Computed values

Calculations on Fe₄MoSb₄ in I4/m with r²SCAN yield a shear modulus of 27 GPa and a Young's modulus of 71 GPa.

With r²SCAN+rVV10, we obtain for Ba₅Bi₂S₂ in Cmc2₁ a shear modulus of 13 GPa and a Young's modulus of 34 GPa.

Calculations on Cs12HfSiTe2F16 in R-3m with r²SCAN+rVV10 yield a shear modulus of 13 GPa and a Young's modulus of 33 GPa.

Calculations on Ba₃CaH₂S₃ in P4/mmm with r²SCAN yield a shear modulus of 27 GPa and a Young's modulus of 67 GPa.

Calculations on Co₈FIO₃₁S₇ in Cm with r²SCAN+U yield a shear modulus of 32 GPa and a Young's modulus of 84 GPa.

With r²SCAN, we obtain for La₃N₆Ti₂ in I4/mmm a shear modulus of 78 GPa and a Young's modulus of 201 GPa.

Calculations on AsCa₃N in Cmcm with r²SCAN yield a shear modulus of 38 GPa and a Young's modulus of 94 GPa.

Calculations on ordered MoGe₁.₅Si₀.₅ in P4mm with r²SCAN yield a shear modulus of 161 GPa and a Young's modulus of 375 GPa.

With r²SCAN+rVV10, we obtain for LuS₃Y in Pnma a shear modulus of 36 GPa and a Young's modulus of 93 GPa.

With r²SCAN, we obtain for Ta6Au7C4 in R-3m a shear modulus of 74 GPa and a Young's modulus of 197 GPa.

Calculations on Mn2Ti2F15 in P21 with r²SCAN+U+rVV10 yield a shear modulus of 11 GPa and a Young's modulus of 27 GPa.

With r²SCAN+rVV10, we obtain for InLiSe₂ in I4₁/amd a shear modulus of 32 GPa and a Young's modulus of 79 GPa.

With r²SCAN+rVV10, we obtain for PdSTe in P3m1 a shear modulus of 27 GPa and a Young's modulus of 72 GPa.

Calculations on Ti2SiC in P63/mmc with r²SCAN yield a shear modulus of 129 GPa and a Young's modulus of 311 GPa.

With r²SCAN+rVV10, we obtain for Bi₂O₂S in Pnnm a shear modulus of 26 GPa and a Young's modulus of 69 GPa.

With r²SCAN, we obtain for Be₂SSe₃Zn₂ in C2 a shear modulus of 43 GPa and a Young's modulus of 109 GPa.